MACE-MPA-0 (machine-learned potential) predicts that V<sub>4</sub>Rh<sub>4</sub>Co [I4/mmm, tetragonal] (remark: without LO-TO splitting) has a top zone-centre optical mode of 223 1/cm.

GGA-PBEsol gives a (10-11)-oriented surface of TiPt<sub>2</sub>Al<sub>4</sub> [R-3m, rhombohedral] (t<sub>film</sub> = 10.9 Å) a surface energy of 1.89 J/m2.

PBEsol+SOC gives Ge-site Mn (MnGe) in trigonal GST-147 (1 in every 4 substituted) a total spin magnetic moment of the cell of 4.997 μ_B, a largest on-site spin moment of 4.112 μ_B and a magnitude of the largest atomic orbital magnetic moment of 0.037 μ_B.

GGA-PBEsol gives the neutral Ni vacancy (VNi) (site 2 of 4) in Ca<sub>3</sub>LaNi<sub>8</sub> [R3m, rhombohedral] (36-atom supercell, elemental reference states) an energy of formation of 1.55 eV.

rSCAN gives ZrRe<sub>2</sub> [P6<sub>3</sub>/mmc, hexagonal] an average DOS within approximately ±0.4 eV of the Fermi level of 0.852 states/eV per atom.

PET-OMat-S (machine-learned potential) predicts that Ge substituting for In (6-fold site) in In2BiSe4 [Imma] (1 in 8) has a substitution energy E<sub>sub</sub> of 0.55 eV.

r²SCAN+SOC gives neutral antisite Ga on the La sublattice (GaLa) in LaRh<sub>2</sub>CoGa<sub>4</sub> [R-3m, rhombohedral] (32 atoms/cell) an average DOS within approximately ±0.4 eV of the Fermi level of 0.510 states/eV per atom.

HSE predicts that Ni-site Ge (GeNi) in nickel tantalate [P4<sub>2</sub>/mnm, tetragonal] (1 in every 4 substituted) (remark: doubtful) has a theoretical largest energy gap near the Fermi level of 1.728 eV.

HSE gives a (10-10)-oriented surface of CsK<sub>2</sub>At<sub>3</sub> [P-3m1, trigonal] (t<sub>film</sub> = 13.5 Å) a ⟨d<sub>NN</sub>⟩ of 3.549 Å, a film thickness measured between the outermost atomic centers of 12.24 Å and a smallest interatomic separation of 3.376 Å.

rev-vdW-DF2 predicts that Ge2SnCl7F [Cm] has a cell volume per atom of 25.7 Å³ per atom.

r²SCAN+rVV10 predicts that a (10-10)-oriented surface of Sn<sub>2</sub>NiF<sub>6</sub> [P-3, trigonal] (t<sub>film</sub> = 15.2 Å) has a largest on-site spin moment of 1.758 μ_B.

GGA-PBEsol gives ZnCuCr4Se8 [F-43m] a theoretical E<sub>gap</sub> of 0.00 eV.

GGA-PBEsol gives Ge substituting for Si in chalcopyrite MgSiAs2 [I-42d] (1 in 16) a substitution energy E<sub>sub</sub> of 0.24 eV.

HSE gives a (110)-oriented surface of Sc<sub>2</sub>IrAl [P4/mmm, tetragonal] (t<sub>film</sub> = 7.0 Å) (remark: doubtful: the k-mesh, or the interpolation on it, may be too coarse) an average DOS within approximately ±0.2 eV of the Fermi level of 0.468 states/eV per atom.

GGA-PBEsol gives the neutral Sn vacancy (VSn) in SrMnSn [P4/nmm, tetragonal] (24 atoms/cell) a theoretical E<sub>LUMO</sub> − E<sub>HOMO</sub> of 0.000 eV.

HSE predicts that a (10-10)-oriented surface of LuAgSn [P6<sub>3</sub>mc, hexagonal] (t<sub>film</sub> = 8.0 Å) (remark: doubtful: it includes the strain energy of another functional's geometry) has a surface energy of 1.28 J/m2.